DFT results

| formula | symmetry | case | theory | remark | result |
|---|---|---|---|---|---|
| fcc copper | - | copper vacancy migration, path: a nearest-neighbour hop | r2SCAN | the same calculation in PBEsol missed its lab check | migration volume ΔV_m = ∂E_m/∂P 1.7 Å³; lowest slope of migration energy vs. tensile biaxial strain in the (111) plane among hop orientations -25 meV/%; highest slope of migration energy vs. tensile biaxial strain in the (111) plane among hop orientations -20 meV/%; smallest signed change in migration barrier per unit tensile strain over all orientations, uniaxial stress along [100] -58 meV/%; maximum strain derivative of the migration barrier over orientations, uniaxial stress along [100] (tensile strain positive) 25 meV/% |
| gas-phase dissociative ionization e⁻ + SnCp → Sn + Cp⁺ + 2 e⁻ | - | - | PBE0-D3(BJ)//ωB97X-D3(BJ) | not checked against measurements; an atom's spin-orbit lowering may be too small | reaction threshold energy from thermochemistry at 0 K 10.64 eV |
| attack of HF2⁻ in water that breaks the Si-Si bond (SiH2-SiH2) of cyclic SiH2(SiH2)4 (an a-Si cluster model) | - | extra explicit waters: 3, etchant: 1 M, mechanism: associative | r2SCAN-D4/SMD//B3LYP-D4 | this method missed its lab check; rough, as its top isn't a saddle | overall free-energy barrier ΔG‡ (25 °C, largest climb from the reactants or any earlier minimum) 82.9 kJ/mol; base-10 logarithm of the per-bond Eyring rate in s⁻¹ at 25 °C and an etchant concentration of 1 mol L⁻¹ -1.7 |
| Ag in place of one Si atom in the top plane of the Si-terminated tetragonal WSi2(112) surface | - | - | rev-vdW-DF2 | this method missed its lab check on pure metals | substitutional formation energy E_form (Ag supplied by solid silver, Si removed to solid silicon) 0.56 eV; energy change on moving the impurity to this site from an equivalent site 4.4 Å below the surface -2.30 eV |
| cleavage of the SiCl2(O2CH)–Cl bond in gas-phase SiCl3(O2CH) | - | - | CCSD(T)//ωB97X-D3(BJ) | not checked against measurements | D_0 4.78 eV |
| gas-phase dissociative ionization e⁻ + AlMe(OSiMe3) → Al(OSiMe3) + CH3⁺ + 2 e⁻ | - | - | ωB97M-V//ωB97X-D3(BJ) | not checked against measurements | reaction threshold energy from thermochemistry at 0 K 10.98 eV |
| Pd3Bi | Pmma | r2SCAN-optimized geometry, lattice parameters a > b > c | r2SCAN | - | mean Fermi velocity v_F 4.84 ×10⁵ m/s |
| CH3C(O)OOH + Si(OH)3(SnH3) → CH3COOH + Si(OH)3(OSnH3) (in water) | - | in pure water, 1 M undissociated molecules, continuum solvation only | r2SCAN-D4/SMD//B3LYP-D4 | checked against only a few measurements | ΔG at 25 °C -456.1 kJ/mol |